First-principles data

- wurtzite aluminum nitride, complex formed by a sulfur substitutional on nitrogen and the nitrogen self-interstitial, charge 0, Cs symmetry, atom: the defect's S, with 1 N and 4 Al as neighbours: r²SCAN largest eigenvalue of the on-site force-constant matrix (all other atoms held fixed) 37.4 eV/Å², self-force constant along the middle principal axis with the rest of the lattice frozen 30.5 eV/Å², lowest eigenvalue of the single-atom Hessian (all other atoms frozen) 4.15 eV/Å²
- Ru(0001) bearing 4.0 terrace I per nm², etch step *RuI + *I → RuI2(g) (the Ru is an adatom, and takes I from the terrace), 1.01 nm² slab cell: RPBE//r2SCAN+rVV10 (remark: not checked against measurements; its electronic state is in doubt; the open-shell product is less sure) E<sub>rxn</sub> to the isolated products 3.75 eV, energy of the desorbed gaseous product relative to its adsorbed state 3.58 eV
- zinc-blende gallium arsenide, complex formed by a nitrogen substitutional on arsenic and a tin substitutional on gallium, charge 0, spin 1/2, about C3v symmetry, nucleus: Ga with 4 As at 2.45 to 2.46 Å, 6.47 Å from the atom with the most spin, mean of 3 alike: r2SCAN on HSE06 geometries (remark: a mean over unlike nuclei or directions; the isotropic part lacks core polarization; in a test radical the isotropic part was over 25% off the all-electron value) A<sub>iso</sub>(⁶⁹Ga) 84.2 MHz, ⁶⁹Ga anisotropic hyperfine parameter b (A∥ = a + 2b) 4.41 MHz
- gaseous Ti(NMe2)3(SMe), name: tris(dimethylamido)(methanethiolato)titanium: ωB97M-V//ωB97X-D3(BJ) Ti 3d component of the MO hosting the attached electron after geometry relaxation of the anion 92 %, RMS radius of the excess-electron orbital in the relaxed anion 1.2 angstrom